DFT results

We ran HSE06 (relaxed in HSE06) on N on O's site in amorphous InGaZnO4 (at an O site originally bonded to In at 2.05 Å, In at 2.06 Å, In at 2.12 Å) (remark: a learned potential made the glass; not checked against measurements, and a related check on crystals missed; one site in one model; includes a lasting rearrangement of the glass) and found that its correlation energy U is 0.53 eV.